Computed values

1. the reaction CHCHCCHCHCHO* + O* → CHCHCCHCHCO* + OH* on Rh(100): harmonic transition-state theory on optB88-vdW//rev-vdW-DF2 (remark: the same calculation in rev-vdW-DF2 missed its lab check on barriers) log10 of the forward rate constant in s⁻¹ (200 °C, per site at unit coverages) 1.9, log10 of the forward rate constant in s⁻¹ (300 °C, per site at unit coverages) 3.8, log10 of the forward rate constant in s⁻¹ (400 °C, per site at unit coverages) 5.2, log10 of the backward rate constant in s⁻¹ (300 °C, per site at unit coverages) -0.1
2. MoO₂Br₂* + Si* → MoO₂Br* + SiBr* on Mo(321) (5.4 Si/nm² precoverage), 1.11 nm² cell: harmonic transition-state theory on rev-vdW-DF2 (remark: this method missed its lab check on clean surfaces' barriers; it may split as it lands; may be too fast, as any rise to the separated fragments isn't counted) log10 of the forward rate constant in s⁻¹ (200 °C, per site at unit coverages) 5.4, log10 of the forward rate constant in s⁻¹ (300 °C, per site at unit coverages) 6.7, log10 of the forward rate constant in s⁻¹ (400 °C, per site at unit coverages) 7.7
3. reaction IrCp(CO)2* → Ir(CO)2* + (Cp)* on Ir(111) precovered with 5.6 CO per nm², 1.61 nm² cell: harmonic transition-state theory on rev-vdW-DF2 (remark: this method missed its lab check on clean surfaces' barriers; an adsorbate's ring lies on the surface, and has nearly left its metal; may be too fast, as any rise to the separated fragments isn't counted) log10 of the forward rate constant in s⁻¹ (200 °C) 7.6, log10 of the forward rate constant in s⁻¹ (300 °C) 8.6, log10 of the forward rate constant in s⁻¹ (400 °C) 9.2
4. CH₃OH(ads) → CH₂OH(ads) + H(ads) on Ru(0001) at an O precoverage of 11.8 nm⁻², 1.02 nm² cell: harmonic transition-state theory on rev-vdW-DF2 (remark: this method missed its lab check on clean surfaces' barriers; the barrier may be too high, as the path starts above the reactants' lowest state) log10 of the forward rate constant in s⁻¹ (200 °C) 1.1, log10 of the forward rate constant in s⁻¹ (300 °C) 3.2, log10 of the forward rate constant in s⁻¹ (400 °C) 4.6, log10 of the backward rate constant in s⁻¹ (300 °C, per site at unit coverages) 8.2, log10 of the reaction probability per collision from the gas (300 °C, if the layer doesn't block it) -7.6